DFT-r2SCAN gives B2 CuZn(110) surface a WF of 4.78 eV.